DFT-r2SCAN gives a (010)-oriented TiRh6Al5 surface (Cmmm) (19.0 Å film) a work function of 4.97 eV. DFT-PBEsol gives the (001) surface of Cu4MnTe4 (I-42m) (17.7 Å film) a work function of 4.56 eV. r²SCAN+D3(BJ) predicts that a sheet of Pd5SnTe2 (I4/mmm) (1 layer) (remark: doubtful) has a work function of 4.47 eV. r²SCAN+SOC gives a (0001)-oriented Rh3Pt surface (P63/mmc) (4.4 Å film) a work function of 5.30 eV. HSE12 gives a (101)-oriented Zr4CuAs surface (P4/mcc) (8.3 Å film) a work function of 3.56 eV. HSE12s+SOC predicts that a (100)-oriented slab of Pd4Au5 (about 8 Å thick ({110} on the underlying cubic axes), with Cu for the outermost Au) has a work function of 4.73 eV. SG4 predicts that the (010) surface of Sc3SiTe2 (C2/m) (6.0 Å film) has a work function of 3.65 eV. optB86b-vdW predicts that a (100)-oriented slab of Ru4Ni3 (about 8 Å thick ({221} on the underlying cubic axes), with Ir for the outermost Ru) has a work function of 5.06 eV. DFT-HSE06 gives a (11-20)-oriented CaLaRh4In2 surface (P-6m2) (11.3 Å film) a work function of 3.49 eV. DFT-PBEsol predicts that a (100) film of Fe2Pd3Ni (about 12 Å thick ({112} on the underlying tetragonal axes), with Co for the outermost Fe) has a work function of 4.52 eV. DFT-PBEsol predicts that a (110)-oriented Zr4CoAg surface (P4/mmm) (9.0 Å film) has a work function of 3.75 eV. DFT-r2SCAN predicts that a (11-20)-oriented Sc4IrCu2In surface (R-3m) (7.0 Å film) has a work function of 3.76 eV. DFT-HSE06 predicts that the (001) surface of FeCo4Ni8 (C2/m) (10.1 Å film) has a work function of 4.02 eV. rMS-RPBEl gives a (010)-oriented slab of CaY2Te3 (about 9 Å thick, with Mg for the outermost Ca) a work function of 2.68 eV. DFT-PBEsol gives a (11-20)-oriented slab of MgYPt4Al2 (about 9 Å thick (on the ordered crystal's own axes), with Li for the outermost Mg) a work function of 4.41 eV. DFT-r2SCAN predicts that a (101)-oriented Ta2Ge surface (I4/mcm) (4.0 Å film) has a work function of 4.31 eV. DFT-PBEsol predicts that the (010) surface of LaRu2B2 (Fddd) (4.5 Å film) has a work function of 3.63 eV. GAM gives a sheet of Lu2SnCl2 (P-3m1) (1 layer) a work function of 3.58 eV. DFT-PBEsol gives a (10-10)-oriented SrZn2 surface (P63/mmc) (10.0 Å film) a work function of 2.48 eV. DFT-PBEsol predicts that a (100)-oriented NpOs2Si2 surface (I4/mmm) (4.1 Å film) has a work function of 4.47 eV. DFT-PBEsol predicts that a (100)-oriented Co2Pd2Ni5 surface (C2/m) (20.5 Å film) has a work function of 4.55 eV. DFT-HSE06 gives the (100) surface of Pd5Au4Ag2 (P-1) (14.3 Å film) a work function of 4.96 eV. DFT-r2SCAN gives the (110) surface of WCu4Al3 (P4/mmm) (3.9 Å film) a work function of 4.39 eV. DFT-r2SCAN predicts that a (100)-oriented YFe4As2 surface (P42/mnm) (3.6 Å film) (remark: doubtful) has a work function of 4.39 eV.